DFT results

Formula; Symmetry; Case; Theory; Remark; Result
adlayer of atomic N on Al-terminated γ-TiAl(110); -; 1.37 nm² cell; r2SCAN+rVV10//rev-vdW-DF2; "not checked against measurements; the surface itself rearranges; lies above a mixture of thinner and denser layers in rev-vdW-DF2; may be far too high, as forms that rebuild the surface were set aside; the slab's lower magnetic state isn't used"; "integral formation energy per adsorbate at 11.0 nm⁻², referred to gaseous N₂ -1.82 eV; integral formation energy per adsorbate at 11.7 nm⁻², referred to gaseous N₂ -1.84 eV; integral formation energy per adsorbate at 13.9 nm⁻², referred to gaseous N₂ -1.88 eV"
amorphous InGaZnO_x (In/Ga/Zn molar ratio 2/1/3); -; "O atom (neighbours Ga at 1.90 Å (which has 5 O), Zn at 2.09 Å (5 O), In at 2.10 Å (5 O), Zn at 2.12 Å (4 O); 3.79 Å from the defect) at interstitial H (charge -1; as H on metal; nearest metals Zn at 1.6 Å, Zn at 1.9 Å, Zn at 2.8 Å, Zn at 3.0 Å and In at 3.1 Å)"; LAK on r2SCAN geometries; "such values missed their lab check; a learned potential made the glass; the structure isn't a minimum in HSE06; usually not the lowest form at this charge"; "¹⁷O quadrupolar coupling constant C_Q 2.21 MHz; EFG tensor asymmetry 0.27"
amorphous hydrogenated silicon carbonitride (a-SiCN:H) containing 39 at.% hydrogen (Si₃₆N₂₂C₂₈H₅₄ model); -; reaction Si-CH3 + H2O → Si-OH + CH4 of one molecule with one Si-CH3 bond, at one 1.87 Å bond picked as typical, with the attacked Si bonded to 1 H and 3 C, and the leaving C to 3 H and 1 Si at angles of 105°, 113° and 114° to the bond; rev-vdW-DF2 on r2SCAN+rVV10 geometries; "barely checked against measurements; the glass is a bond-switching model; probably about 0.2 eV too low, to judge by coupled cluster on molecules"; "transition state energy E_TS (referenced to the free gas and pristine glass) 1.95 eV; barrier height from the molecule's lowest-energy configuration adjacent to the bond 2.36 eV"
atomic H adsorbed on Si-terminated C54-TiSi2(111) precovered with 17.6 Ti per nm²; -; 1.36 nm² cell; rev-vdW-DF2; the program warned about an electronic state; closest H(ads)–Ti(surf) contact 1.94 angstrom
gas-phase EI fragmentation pathway TaBr₂ + e⁻ → TaBr + Br⁺ + 2e⁻; -; -; B2GP-PLYP-D3(BJ)//ωB97X-D3(BJ); "not checked against measurements; includes a large, rough spin-orbit shift; a ground state's spin is unsure; spin-contaminated"; E_th (thermochemical, 0 K) 16.23 eV
a-Ga₂O₃; -; "O atom (bonded to 3 Ga; 3.16 Å from the defect) at interstitial H (charge -1; as a hydroxyl; nearest metals Ga at 2.5 Å, Ga at 2.5 Å, Ga at 2.8 Å, Ga at 3.0 Å and Ga at 3.0 Å)"; r2SCAN meta-GGA; "not checked against measurements; a learned potential made the glass; metals trap two of the electrons, and in HSE06 such forms are almost never as stable as charge +1; includes a lasting rearrangement of the glass; without the cell's charged background, about 0.2 eV higher per unit of positive charge; with the core hole its sign may differ"; "initial-state O 1s core-level binding energy shift relative to the O average in the defect-free film -0.15 eV; initial-state O 1s core-level binding energy shift relative to the same atom in the defect-free structure 0.02 eV"
gas-phase reaction SiCl(OH)3 → SiCl(OH)2 + OH; -; -; ωB97M(2)//PBE0-D3(BJ); not checked against measurements; DH_298 (bond dissociation enthalpy) 565.3 kJ/mol
cubic C1 Ti1; Fm3̄m; point defect Hᵢ, most stable site, H next to 1 C, H taken from H2 gas; r2SCAN meta-GGA; not checked against measurements; "energy of solution ΔE_sol (ZPE not included) 0.95 eV; ZPE-corrected solution energy 1.12 eV"
defective α-AlF₃(011̄2) surface with one AlF₃ added as an ad-unit; -; reaction Al* + 3 F* + 2 PMe3(g) → AlF3(PMe3)2(g) at the added Al atom (originally bonded to 5 F), 1.92 nm² cell; rev-vdW-DF2//r2SCAN+rVV10; not checked against measurements; ΔE_overall per atom removed 0.79 eV
the gas-phase dissociative electron attachment e⁻ + BH2Ph → BHPh + H⁻; -; -; r2SCAN-D4//ωB97X-D3(BJ); not checked against measurements; E_th (thermochemical, 0 K) 3.61 eV
amorphous InGaZnO_x (In/Ga/Zn molar ratio 3/1/1); -; "O atom (bonded to 3 In and 1 Zn; 3.53 Å from the defect) at an O vacancy holding one H (charge +1; as H on metal; the missing O was bonded to 3 In and 1 Ga; nearest metals Ga at 2.0 Å, In at 2.3 Å, In at 2.4 Å, In at 2.5 Å and In at 2.9 Å)"; r2SCAN meta-GGA; "such values missed their lab check; a learned potential made the glass"; "¹⁷O quadrupolar coupling constant C_Q 2.28 MHz; EFG tensor asymmetry 0.88"
amorphous InGaZnO_x (In/Ga/Zn molar ratio 1/4/1); -; "O atom (bonded to 4 Ga; 2.32 Å from the defect) at interstitial H (charge -1; as a hydroxyl; nearest metals Ga at 2.4 Å, Ga at 2.4 Å, Ga at 2.4 Å, Ga at 2.5 Å and Ga at 2.8 Å)"; HSE06 on r2SCAN geometries; "such values missed their lab check; a learned potential made the glass; it may ionize in a larger cell; metals trap two of the electrons, and in HSE06 such forms are almost never as stable as charge +1"; ¹⁷O quadrupolar coupling constant C_Q 3.80 MHz
Si (Fd-3m) with N on 0.781% of the Si sites (3.9×10²⁰ cm⁻³); -; periodic array of neutral dopants, at the undoped r2SCAN lattice, site symmetry 3m, no spin-orbit coupling; TASK on r2SCAN geometries; "not checked against measurements; another form is close in energy, and other methods may prefer it"; "total magnetization per dopant atom 1 Bohr magnetons; N magnetic moment 0.05 Bohr magnetons; spin magnetic moment on the atoms coordinating N 0.28 Bohr magnetons"
amorphous InGaZnO_x (In/Ga/Zn molar ratio 1/1/2); -; "O atom (bonded to 1 In, 1 Ga and 2 Zn; 3.03 Å from the defect) at an O vacancy holding two H (charge 0; as two H on metals; the missing O was bonded to 2 In and 2 Zn; nearest metals Zn at 2.1 Å, Zn at 2.2 Å, In at 2.2 Å, In at 2.5 Å and Zn at 3.5 Å)"; r2SCAN meta-GGA; "not checked against measurements; a learned potential made the glass; with the core hole its sign may differ"; "initial-state O 1s core-level binding energy shift relative to the O average in the defect-free film 0.01 eV; initial-state O 1s core-level binding energy shift relative to the same atom in the defect-free structure -0.17 eV"
CH₃CH(CH₃)O* → CH₃C(CH₃)O* + H* on Mo(110); -; -; optB88-vdW//rev-vdW-DF2; the same calculation in rev-vdW-DF2 missed its lab check; activation energy (E_a) relative to the adsorbed reactant state 0.90 eV
SiCl2CH3 adsorbed on Si/Ti-terminated Ti5Si3(0001); -; -; rev-vdW-DF2; the program warned about an electronic state; "net QTAIM charge on the adsorbate -0.82 e; ΔWF on adsorption, 1.44 nm² per adsorbate -0.15 eV; highest harmonic wavenumber of the adsorbate 3041 1/cm"
Pt; Fm-3m; free-standing 0.44 nm diameter [111] nanowire, 7 atoms per repeat; r2SCAN on rescaled PBEsol geometries; -; "largest local magnetic moment on any atom 0.90 Bohr magnetons; lowest site magnetic moment (largest moment taken as positive) 0.18 Bohr magnetons; Σμ_i over all atoms in the 7-atom cell 5.58 Bohr magnetons"
elementary step C2* → 2C* on CoSi(100) terminated by both Co and Si; -; -; harmonic transition-state theory on optB88-vdW//rev-vdW-DF2; "the same calculation in rev-vdW-DF2 missed its lab check on barriers; the surface itself rearranges"; "log10 of the forward rate constant in s⁻¹ at 200 °C -9.0; log10 of the forward rate constant in s⁻¹ at 300 °C -5.2; log10 of the forward rate constant in s⁻¹ at 400 °C -2.5; 300 °C reverse rate constant per site at unit coverages, log10(k/s⁻¹) 4.0"
Si_Al defect in the first atomic plane of the Al-terminated (001) facet of θ-CuAl₂; -; -; r2SCAN+rVV10 on rescaled rev-vdW-DF2 geometries; the same calculation in rev-vdW-DF2 missed its lab check on pure metals; "E_f(Si_Al) with respect to solid Si and Al 0.28 eV; solute segregation energy (zero at the corresponding site 4.7 Å deep, negative where this site is more stable) -0.31 eV"
a-MoO₃ with 4.1 OH/nm² (Mo native oxide model); -; reaction Hf(MeCp)2Me(OMe) → Hf(MeCp)2(OMe)* + Me* (Hf(MeCp)2Me(OMe) = methoxo(methyl)bis(methylcyclopentadienyl)hafnium), 1.46 nm² cell; rev-vdW-DF2//r2SCAN+rVV10; "not checked against measurements; one patch of a glass that a learned potential made"; energy change of reaction from isolated reactants to adsorbed products -1.85 eV
clean Si(100)-p(2×2) with buckled dimers; -; "surface Si atom (bonded to 3 Si, and to Si of the adsorbate; 0.3 Å below the adsorbate-free surface's top heavy atom) beside reacted SiH4 (split into SiH3 (on Si) and H (on Si)), coverage 0.85 per nm²"; r2SCAN ΔSCF on r2SCAN+rVV10 geometries; "its lab check passed, but had no case like this; other products may be lower"; "binding energy E_b of the silicon 2p3/2 level with respect to the vacuum level of the surface without adsorbates (calibrated to one measured line) 104.43 eV; Si 2p3/2 binding energy shift relative to the substrate peak 0.19 eV; ΔBE_initial(Si 2p3/2) vs. substrate peak 0.10 eV; final-state (screening) contribution to the Si 2p3/2 binding energy shift from the substrate line 0.09 eV"
freestanding (001)-oriented monoclinic HfO₂ (P21/c) thin film with a thickness of 6 cation layers; -; bare; r2SCAN+rVV10; not checked against measurements; "layer-averaged bond length for cation layer 1 (layer 1 outermost, both faces averaged) 2.054 angstrom; layer-averaged bond length for cation layer 2 (layer 1 outermost, both faces averaged) 2.114 angstrom; layer-averaged bond length for cation layer 3 (layer 1 outermost, both faces averaged) 2.121 angstrom"
clean Ge(100)-p(2×2) with buckled dimers; -; "Si atom (in ClH2Si; bonded to 2 H and Cl, and to Ge of the surface) of reacted SiH2Cl2 (split into ClH2Si (on Ge) and Cl (on Ge)), coverage 0.78 per nm²"; HSE06 ΔSCF on r2SCAN+rVV10 geometries; "not checked against measurements; other products may be lower"; ΔBE(Si 2p3/2) vs. Si bonded to 2 H and 2 Cl in SiH₂Cl₂(g) -3.13 eV
rutile (TiO₂); -; point defect Ga_Ti, charge +1, spin 1, about Cs symmetry, nucleus: O with 3 Ti at 1.92 to 2.02 Å, 2.75 Å from the atom with the most spin, mean of 4 alike; DD-PBE0 on HSE06 geometries; -; "isotropic ¹⁷O HFCC -1.58 MHz; anisotropic ¹⁷O hyperfine coupling constant b (A∥ = a + 2b) -2.40 MHz; electric quadrupole interaction constant eQV_zz/h of O-17 1.46 MHz; site spin magnetisation (Voronoi-cell integration) 0.026 electrons"
amorphous SiO₂ with 4.1 OH per 100 Å² of surface; -; "tetrakis(dimethylamido)hafnium adsorbed on a full inhibitor layer of 1,3-diisopropylimidazol-2-ylidene (bound by IiPr + H* → C9H17N2*; 0.7 per nm²), 1.45 nm² cell"; ωB97M-V//r2SCAN+rVV10; "not checked against measurements; includes a rearrangement of the surface; one patch of a glass that a learned potential made; the slab has a lower form"; molecular adsorption energy (negative if bound) -1.55 eV
XeF₂ on hydroxylated h-La₂O₃(0001) (10.0 OH/nm²); -; coverage 0.83 per nm², reacted: split into Xe (unbound) and 2 × F (on La), 2 Xe-F bonds opened; r2SCAN+rVV10; "not checked against measurements; one of several forms of this termination; the surface is metastable, as it has a lower form; other products may be lower"; adsorption energy with surface reaction, referenced to the gas-phase molecule (exothermic negative) -4.72 eV
gas-phase reaction SnMe3(NH2) → SnMe3 + NH2; -; -; a collision-limit estimate on r2SCAN-D4//PBE0-D3(BJ); not checked against measurements; "upper bound on log10(k∞/s⁻¹) at 200 °C -15.5; upper bound on log10(k∞/s⁻¹) at 300 °C -9.7; upper bound on log10(k∞/s⁻¹) at 400 °C -5.7"
hydrogenated amorphous silicon (a-Si:H) containing 10% hydrogen (H₁₂Si₁₀₈ supercell); -; reaction Si-H + H2 → Si-H + H2 of one molecule with one Si-H bond, at one 1.5 Å bond picked for a low product, with the attacked Si bonded to 1 H and 3 Si, and the leaving H to 1 Si; r2SCAN on r2SCAN+rVV10 geometries; "barely checked against measurements; a learned potential made the glass; other bonds change too; some cells of the glass have a lower form; probably about 0.2 eV too low, to judge by coupled cluster on molecules; counted from a lower form of the glass"; transition state energy E_TS (referenced to the free gas and pristine glass) 2.53 eV
surface decomposition of SiHOH* to SiOH* + H* on the Si termination of Mo₃Si(110); -; -; r2SCAN+rVV10//rev-vdW-DF2; "the same calculation in rev-vdW-DF2 missed its lab check; the top lies below the separated reactants or products"; activation energy (E_a) relative to the adsorbed reactant state 0.21 eV
formation of Rh(CO)₂ and SiCl₄ from RhCl(CO)₂ and SiCl₃ via gas-phase abstraction; -; -; ωB97M-V//ωB97X-D3(BJ); this method missed its lab check on transition metals' reaction enthalpies; "enthalpy change from reactants to products at 298 K -112.4 kJ/mol; reaction Gibbs energy Δ_rG at 100 °C and 1 bar -101.0 kJ/mol; reaction Gibbs energy Δ_rG at 200 °C and 1 bar -97.9 kJ/mol; reaction Gibbs energy Δ_rG at 300 °C and 1 bar -94.9 kJ/mol; reaction Gibbs energy Δ_rG at 400 °C and 1 bar -91.9 kJ/mol"
bare cobalt(0001); -; "reaction [C6H5N]H* + MoO2Cl2 → [C6H5N]MoO2Cl* + HCl at a full inhibitor layer of aniline (bound by aniline → C6H6N* + ½ H2; 2.0 per nm²), 1.47 nm² cell, gas at 10 Pa"; transition-state theory on r2SCAN+rVV10; "not checked against measurements; from a constrained structure, not a true saddle; the separated products may be too high; with estimated vibrations"; "log10 of the site-normalised net rate (s⁻¹) at 250 °C, parallel reactions not considered 3.1; log10 of the site-normalised net rate (s⁻¹) at 400 °C, parallel reactions not considered 4.1; log10 of the site-normalised net rate (s⁻¹) at 550 °C, parallel reactions not considered 4.0"
reaction Rh(MeCp)* + O* → Rh* + cyclo[C(CH3)(O)CHCHCHCH]* on Rh(111); -; -; rev-vdW-DF2; this method puts whole depositions too far uphill; surface reaction energy ΔE, each adsorbate in its own cell 1.11 eV